r2SCAN gives tetragonal HfN₂Sc (I4₁/amd) a magnetization M of 0.00 μ_B/atom.
r2SCAN+U predicts that trigonal Cs₃HfMo₂O₂₄S₆ (P3) has an atomic volume of 16.3 Å^3/atom.
r2SCAN+rVV10 gives tetragonal CuGa₈Li₇S₁₆ (P-4) a bulk elastic modulus of 55 GPa.
r2SCAN gives rhombohedral lutetium oxyfluoride (R-3m) a G-modulus of 72 GPa and an elastic modulus (E) of 188 GPa.
r2SCAN+rVV10 gives CsTi8Sb9 (P-6m2) a G-modulus of 34 GPa and an elastic modulus (E) of 88 GPa.
r2SCAN predicts that tetragonal IrPr₂Zr (P4/nmm) has a formation energy of -0.51 eV/atom.
r2SCAN+rVV10 predicts that trigonal Ba₆O₁₈Ru₄TiTl (P-3m1) has a G-modulus of 47 GPa and an elastic modulus (E) of 116 GPa.
r2SCAN+rVV10 predicts that rhombohedral thallium indium diselenide (R-3m) has a theoretical direct gap E_g^dir of 0.90 eV. Experimentally, TlInSe2 (TlSe type, I4/mcm) has a smallest direct gap of 1.36 eV (single crystal, forbidden direct transition, extrapolated to zero pressure, optical absorption).
HSE06+D3 gives monoclinic FHInN (P2₁) an atomic volume of 11.8 Å^3/atom.
r2SCAN gives monoclinic CdGa₃GeY₂ (001) (P2₁/m) (alt. termination) an E_surf of 0.82 J/m².
r2SCAN+rVV10 gives Cu3Sb (P63/mmc) a G-modulus of 21 GPa and an elastic modulus (E) of 59 GPa.
r2SCAN+rVV10 gives tetragonal La₄N₄OY (I4/m) a theoretical band gap E_g of 0.00 eV.
r2SCAN gives monoclinic As₂Se₇Sr₁₀ (31-5) (C2/m) an E_surf of 0.48 J/m².
r2SCAN predicts that cubic MnSbTa (210) (F-43m) has an E_surf of 1.77 J/m².
r2SCAN predicts that rhombohedral CaHf₂O₆Zn (R-3) has an atomic volume of 12.5 Å^3/atom.
r2SCAN+rVV10 gives monoclinic AgNa₂Te₆Y₃ (C2/m) a G-modulus of 20 GPa and an elastic modulus (E) of 52 GPa.